First-principles data

Task: estimate the B2GP-PLYP-D3(BJ)//ωB97X-D3(BJ) result for the gas-phase dissociation GaMe(vinyl) → Ga(vinyl) + CH3 (remark: not checked against measurements).
Answer: dissociation energy at 0 K 1.36 eV

Q: What does r²SCAN-D4//ωB97X-D3(BJ) give for the gas-phase dissociation FeCl3 → FeCl2 + Cl (remark: not checked against measurements)?
A: The dissociation energy at 0 K is 2.93 eV.

Task: estimate the ωB97M-V//ωB97X-D3(BJ) result for the gas-phase dissociation SiEt2 → SiEt + C2H5 (remark: not checked against measurements).
Answer: dissociation energy at 0 K 3.03 eV

Task: estimate the r²SCAN-D4//ωB97X-D3(BJ) result for Nb(O)H₃ → NbH₃ + O (gas phase) (remark: not checked against measurements; a structure keeps a stray imaginary mode).
Answer: dissociation energy at 0 K 8.04 eV

Task: estimate the PBE0-D3(BJ)//ωB97X-D3(BJ) result for the gas-phase dissociation BF3(OMe2) → BF3 + Me2O (remark: not checked against measurements).
Answer: dissociation energy at 0 K 0.54 eV

Q: What does PBE0-D3(BJ)//ωB97X-D3(BJ) give for the gas-phase dissociation AlMe(vinyl) → Al(vinyl) + CH3 (remark: not checked against measurements)?
A: The dissociation energy at 0 K is 1.96 eV.

Task: estimate the B2GP-PLYP-D3(BJ)//ωB97X-D3(BJ) result for the gas-phase dissociation B(OH)3 → B(OH)2 + OH (remark: not checked against measurements).
Answer: dissociation energy at 0 K 6.23 eV

Task: estimate the CCSD(T)//ωB97X-D3(BJ) result for the gas-phase dissociation MoBr2 → MoBr + Br (remark: not checked against measurements).
Answer: dissociation energy at 0 K 3.28 eV

Q: What does CCSD(T)//ωB97X-D3(BJ) give for the gas-phase dissociation TaBr4 → TaBr3 + Br (remark: not checked against measurements; a ground state's spin is unsure)?
A: The dissociation energy at 0 K is 3.77 eV.

Task: estimate the B2GP-PLYP-D3(BJ)//ωB97X-D3(BJ) result for the gas-phase dissociation SiHMe(OEt)2 → SiMe(OEt)2 + H (remark: not checked against measurements).
Answer: dissociation energy at 0 K 3.97 eV

Q: What does r²SCAN-D4//ωB97X-D3(BJ) give for the gas-phase dissociation WCl5(OMe2) → WCl5 + Me2O (remark: not checked against measurements)?
A: The dissociation energy at 0 K is 0.79 eV.

Task: estimate the B2GP-PLYP-D3(BJ)//ωB97X-D3(BJ) result for the gas-phase dissociation OtBu → Me2CO + CH3 (parent molecule: tert-butoxyl radical) (remark: not checked against measurements).
Answer: dissociation energy at 0 K -0.02 eV